zinc blende SiGe [No. 216], O_i-O_i complex, an ordered alloy, in its lowest form at each charge; HSE06 (remark: not checked against measurements); lowest principal value of the elastic dipole (positive if it expands the crystal) (charge 0) 5.2 eV; middle principal value of the elastic dipole (positive if it expands the crystal) (charge 0) 11.0 eV; highest principal value of the elastic dipole (positive if it expands the crystal) (charge 0) 17.0 eV
α-MoSi2 [I4/mmm], N on Si's site; PBEsol (remark: not checked against measurements); lowest principal value of the elastic dipole (positive if it expands the crystal) -9.9 eV; middle principal value of the elastic dipole (positive if it expands the crystal) -9.9 eV; highest principal value of the elastic dipole (positive if it expands the crystal) 11.7 eV
β-Ga2O3, v_Ga-Si_Ga complex, in its lowest form at each charge; DD-r2SCAN (remark: not checked against measurements); lowest principal value of the elastic dipole (positive if it expands the crystal) (charge -2, Fermi level at the valence band top) -21.6 eV; middle principal value of the elastic dipole (positive if it expands the crystal) (charge -2, Fermi level at the valence band top) -1.9 eV; highest principal value of the elastic dipole (positive if it expands the crystal) (charge -2, Fermi level at the valence band top) 2.4 eV
HfSiO4 [I41/amd], interstitial As, in the lowest form on its migration path; PBEsol (remark: a rival form or path lies close; not checked against measurements); lowest principal value of the elastic dipole (positive if it expands the crystal) (charge -1, Fermi level at the valence band top) 8.8 eV; middle principal value of the elastic dipole (positive if it expands the crystal) (charge -1, Fermi level at the valence band top) 23.3 eV; highest principal value of the elastic dipole (positive if it expands the crystal) (charge -1, Fermi level at the valence band top) 38.7 eV
wurtzite AlN [P63mc], S on N's site next to a vacancy of N, in the lowest form on its migration path; PBEsol (remark: the pair may not be bound; a rival form or path lies close; not checked against measurements); lowest principal value of the elastic dipole (positive if it expands the crystal) (charge +2, Fermi level at the valence band top) 8.5 eV; middle principal value of the elastic dipole (positive if it expands the crystal) (charge +2, Fermi level at the valence band top) 9.0 eV; highest principal value of the elastic dipole (positive if it expands the crystal) (charge +2, Fermi level at the valence band top) 23.8 eV
bixbyite In2O3, vanadium substitutional on In, in its lowest form at each charge; DD-r2SCAN (remark: not checked against measurements); lowest principal value of the elastic dipole (positive if it expands the crystal) (charge +2, Fermi level at the valence band top) -8.3 eV; middle principal value of the elastic dipole (positive if it expands the crystal) (charge +2, Fermi level at the valence band top) -8.2 eV; highest principal value of the elastic dipole (positive if it expands the crystal) (charge +2, Fermi level at the valence band top) -4.4 eV
o-HfO2 [No. 29], H_i-v_O complex, in its lowest form at each charge; DD-r2SCAN (remark: not checked against measurements); lowest principal value of the elastic dipole (positive if it expands the crystal) (charge -1, Fermi level at the valence band top) -0.8 eV; middle principal value of the elastic dipole (positive if it expands the crystal) (charge -1, Fermi level at the valence band top) 2.1 eV; highest principal value of the elastic dipole (positive if it expands the crystal) (charge -1, Fermi level at the valence band top) 4.2 eV
cubic Y2O3 [No. 206], H_i-Si_Y complex, in its lowest form at each charge; HSE06 (remark: not checked against measurements); lowest principal value of the elastic dipole (positive if it expands the crystal) (charge +2, Fermi level at the valence band top) -11.2 eV; middle principal value of the elastic dipole (positive if it expands the crystal) (charge +2, Fermi level at the valence band top) -8.1 eV; highest principal value of the elastic dipole (positive if it expands the crystal) (charge +2, Fermi level at the valence band top) -5.1 eV
wurtzite GaN [No. 186], Pd_Ga, in its lowest form at each charge; HSE06 (remark: not checked against measurements); lowest principal value of the elastic dipole (positive if it expands the crystal) (charge 0) 6.4 eV; middle principal value of the elastic dipole (positive if it expands the crystal) (charge 0) 6.4 eV; highest principal value of the elastic dipole (positive if it expands the crystal) (charge 0) 6.8 eV
4H-SiC, H_i-P_C complex, in its lowest form at each charge; DD-r2SCAN (remark: not checked against measurements); lowest principal value of the elastic dipole (positive if it expands the crystal) (charge 0) 19.8 eV; middle principal value of the elastic dipole (positive if it expands the crystal) (charge 0) 20.2 eV; highest principal value of the elastic dipole (positive if it expands the crystal) (charge 0) 22.6 eV
periclase (MgO), Ag_i, in the lowest form on its migration path; HSE06 (remark: a rival form or path lies close; not checked against measurements); lowest principal value of the elastic dipole (positive if it expands the crystal) (charge +1, Fermi level at the valence band top) 25.8 eV; middle principal value of the elastic dipole (positive if it expands the crystal) (charge +1, Fermi level at the valence band top) 37.1 eV; highest principal value of the elastic dipole (positive if it expands the crystal) (charge +1, Fermi level at the valence band top) 37.1 eV
hcp Ru [P63/mmc], interstitial C, in the lowest form on its migration path; r²SCAN (remark: a rival form or path lies close; the same calculation in PBEsol missed its lab check); lowest principal value of the elastic dipole (positive if it expands the crystal) 16.3 eV; middle principal value of the elastic dipole (positive if it expands the crystal) 16.3 eV; highest principal value of the elastic dipole (positive if it expands the crystal) 18.2 eV
alpha-quartz SiO2 [No. 154], v_O-As_Si complex, in its lowest form at each charge; r²SCAN (remark: the supercell may bias an open shell's anisotropy; not checked against measurements); lowest principal value of the elastic dipole (positive if it expands the crystal) (charge 0) -2.2 eV; middle principal value of the elastic dipole (positive if it expands the crystal) (charge 0) -1.2 eV; highest principal value of the elastic dipole (positive if it expands the crystal) (charge 0) 2.8 eV
β-Si3N4, v_Si-v_N complex, in its lowest form at each charge; DD-r2SCAN (remark: the supercell may bias an open shell's anisotropy; not checked against measurements); lowest principal value of the elastic dipole (positive if it expands the crystal) (charge 0) 5.3 eV; middle principal value of the elastic dipole (positive if it expands the crystal) (charge 0) 8.0 eV; highest principal value of the elastic dipole (positive if it expands the crystal) (charge 0) 16.3 eV
alpha-Al2O3, Mn_Al, in its lowest form at each charge; HSE06 (remark: the supercell may bias an open shell's anisotropy; not checked against measurements); lowest principal value of the elastic dipole (positive if it expands the crystal) (charge 0) 2.5 eV; middle principal value of the elastic dipole (positive if it expands the crystal) (charge 0) 7.9 eV; highest principal value of the elastic dipole (positive if it expands the crystal) (charge 0) 9.0 eV
wurtzite ZnO, v_Zn-Cu_Zn complex, in its lowest form at each charge; r²SCAN (remark: not checked against measurements); lowest principal value of the elastic dipole (positive if it expands the crystal) (charge 0) -1.9 eV; middle principal value of the elastic dipole (positive if it expands the crystal) (charge 0) -1.7 eV; highest principal value of the elastic dipole (positive if it expands the crystal) (charge 0) -1.6 eV
body-centered cubic Ta, B_i, in the lowest form on its migration path; r²SCAN (remark: the same calculation in PBEsol missed its lab check); lowest principal value of the elastic dipole (positive if it expands the crystal) 9.4 eV; middle principal value of the elastic dipole (positive if it expands the crystal) 9.4 eV; highest principal value of the elastic dipole (positive if it expands the crystal) 19.0 eV
zinc-blende InP [F-43m], Ge on In's site next to a vacancy of In, in the lowest form on its migration path; HSE06 (remark: the same calculation in r2SCAN missed its lab check); lowest principal value of the elastic dipole (positive if it expands the crystal) (charge -2, Fermi level at the valence band top) -14.8 eV; middle principal value of the elastic dipole (positive if it expands the crystal) (charge -2, Fermi level at the valence band top) -14.3 eV; highest principal value of the elastic dipole (positive if it expands the crystal) (charge -2, Fermi level at the valence band top) -12.1 eV
diamond (C), vanadium in an interstitial position, in the lowest form on its migration path; r²SCAN (remark: a rival form or path lies close; this method missed its lab check); lowest principal value of the elastic dipole (positive if it expands the crystal) (charge 0) 20.2 eV; middle principal value of the elastic dipole (positive if it expands the crystal) (charge 0) 45.8 eV; highest principal value of the elastic dipole (positive if it expands the crystal) (charge 0) 95.3 eV
B20 CoSi [P213], vacancy of Co; RPBE (remark: not checked against measurements); lowest principal value of the elastic dipole (positive if it expands the crystal) -4.2 eV; middle principal value of the elastic dipole (positive if it expands the crystal) -4.2 eV; highest principal value of the elastic dipole (positive if it expands the crystal) -3.3 eV
Hf1 O4 Zr1 [No. 7], v_O, an ordered alloy, in its lowest form at each charge; DD-r2SCAN (remark: not checked against measurements); lowest principal value of the elastic dipole (positive if it expands the crystal) (charge 0) -4.6 eV; middle principal value of the elastic dipole (positive if it expands the crystal) (charge 0) -2.5 eV; highest principal value of the elastic dipole (positive if it expands the crystal) (charge 0) -0.5 eV
InGaZnO4 [P2/m], Al on Zn's site next to a vacancy of In, with its cations ordered, in its lowest form at each charge; HSE06 (remark: the supercell may bias an open shell's anisotropy; not checked against measurements); lowest principal value of the elastic dipole (positive if it expands the crystal) (charge -1, Fermi level at the valence band top) -7.7 eV; middle principal value of the elastic dipole (positive if it expands the crystal) (charge -1, Fermi level at the valence band top) -3.7 eV; highest principal value of the elastic dipole (positive if it expands the crystal) (charge -1, Fermi level at the valence band top) -1.6 eV
ZB GaAs, Al_i, in the lowest form on its migration path; r²SCAN (remark: a rival form or path lies close; this method missed its lab check); lowest principal value of the elastic dipole (positive if it expands the crystal) (charge +1, Fermi level at the valence band top) 8.1 eV; middle principal value of the elastic dipole (positive if it expands the crystal) (charge +1, Fermi level at the valence band top) 9.9 eV; highest principal value of the elastic dipole (positive if it expands the crystal) (charge +1, Fermi level at the valence band top) 9.9 eV
C-type Sc2O3, H_i-v_Sc complex, in its lowest form at each charge; r²SCAN (remark: not checked against measurements); lowest principal value of the elastic dipole (positive if it expands the crystal) (charge 0) -2.8 eV; middle principal value of the elastic dipole (positive if it expands the crystal) (charge 0) 7.4 eV; highest principal value of the elastic dipole (positive if it expands the crystal) (charge 0) 10.3 eV
diamond cubic Si [No. 227], C_i, in its lowest form at each charge; HSE06; lowest principal value of the elastic dipole (positive if it expands the crystal) (charge 0) -5.0 eV; middle principal value of the elastic dipole (positive if it expands the crystal) (charge 0) 4.2 eV; highest principal value of the elastic dipole (positive if it expands the crystal) (charge 0) 15.0 eV
c-BN, C_B, in its lowest form at each charge; HSE06 (remark: not checked against measurements); lowest principal value of the elastic dipole (positive if it expands the crystal) (charge -1, Fermi level at the valence band top) -0.6 eV; middle principal value of the elastic dipole (positive if it expands the crystal) (charge -1, Fermi level at the valence band top) 6.5 eV; highest principal value of the elastic dipole (positive if it expands the crystal) (charge -1, Fermi level at the valence band top) 20.2 eV
monoclinic ZrO2 [P21/c], interstitial K, in the lowest form on its migration path; PBEsol (remark: a rival form or path lies close; not checked against measurements); lowest principal value of the elastic dipole (positive if it expands the crystal) (charge +1, Fermi level at the valence band top) 9.3 eV; middle principal value of the elastic dipole (positive if it expands the crystal) (charge +1, Fermi level at the valence band top) 19.4 eV; highest principal value of the elastic dipole (positive if it expands the crystal) (charge +1, Fermi level at the valence band top) 19.9 eV
rutile SnO2 [P42/mnm], interstitial F, in the lowest form on its migration path; PBEsol (remark: a rival form or path lies close; not checked against measurements); lowest principal value of the elastic dipole (positive if it expands the crystal) (charge +1, Fermi level at the valence band top) 5.4 eV; middle principal value of the elastic dipole (positive if it expands the crystal) (charge +1, Fermi level at the valence band top) 5.8 eV; highest principal value of the elastic dipole (positive if it expands the crystal) (charge +1, Fermi level at the valence band top) 14.7 eV
CuAu-I ordered InGaAs2 [P-4m2], interstitial As, an ordered alloy, in its lowest form at each charge; DD-r2SCAN (remark: not checked against measurements); lowest principal value of the elastic dipole (positive if it expands the crystal) (charge +1, Fermi level at the valence band top) 6.5 eV; middle principal value of the elastic dipole (positive if it expands the crystal) (charge +1, Fermi level at the valence band top) 11.1 eV; highest principal value of the elastic dipole (positive if it expands the crystal) (charge +1, Fermi level at the valence band top) 21.1 eV
C54 TiSi2 [No. 70], v_Si-Ge_Si complex, in the lowest form on its migration path; RPBE (remark: a rival form or path lies close; not checked against measurements); lowest principal value of the elastic dipole (positive if it expands the crystal) 0.5 eV; middle principal value of the elastic dipole (positive if it expands the crystal) 1.4 eV; highest principal value of the elastic dipole (positive if it expands the crystal) 3.5 eV
B3 AlAs, v_Al-Si_Al complex, in the lowest form on its migration path; PBEsol (remark: not checked against measurements); lowest principal value of the elastic dipole (positive if it expands the crystal) (charge -2, Fermi level at the valence band top) -9.8 eV; middle principal value of the elastic dipole (positive if it expands the crystal) (charge -2, Fermi level at the valence band top) -9.3 eV; highest principal value of the elastic dipole (positive if it expands the crystal) (charge -2, Fermi level at the valence band top) -8.6 eV
diamond-cubic Ge, F_i-B_Ge complex, in its lowest form at each charge; DD-r2SCAN (remark: the pair may not be bound); lowest principal value of the elastic dipole (positive if it expands the crystal) (charge -2, Fermi level at the valence band top) -6.6 eV; middle principal value of the elastic dipole (positive if it expands the crystal) (charge -2, Fermi level at the valence band top) -6.2 eV; highest principal value of the elastic dipole (positive if it expands the crystal) (charge -2, Fermi level at the valence band top) -5.6 eV